Cr8Rh (I4/mmm) by r2SCAN -> ΔH_f 0.0 eV per atom
monoclinic Ag2CdGeTe2Se2 (C2, monoclinic) by r2SCAN -> ΔH_f -0.3 eV per atom
monoclinic HfB2O5 (P2_1/c, monoclinic) by r²SCANh -> ΔH_f -3.1 eV per atom
monoclinic Sn5S6 (C2/m, monoclinic) by r²SCAN+rVV10 -> ΔH_f -0.4 eV per atom
orthorhombic Cu5Sn2 (Cmcm, orthorhombic) by r2SCAN -> ΔH_f 0.0 eV per atom
cubic Fe2MnSi (Fm-3m, cubic) by r2SCAN -> ΔH_f -0.2 eV per atom
tetragonal Mo5Mn (P4/mmm, tetragonal) by r2SCAN -> ΔH_f 0.1 eV per atom
tetragonal CuBe2GaSe4 (I-42m, tetragonal) by r2SCAN -> ΔH_f -0.7 eV per atom
orthorhombic Sr3Ga8 (Immm, orthorhombic) by r2SCAN -> ΔH_f -0.5 eV per atom
orthorhombic La7In3N2 (Cmmm, orthorhombic) by r²SCAN+rVV10 -> ΔH_f -1.0 eV per atom
tetragonal PdSc2O4 (I4/mmm, tetragonal) by r2SCAN -> ΔH_f -2.6 eV per atom
Ho5S7 (C2/m) by r2SCAN -> ΔH_f -2.4 eV per atom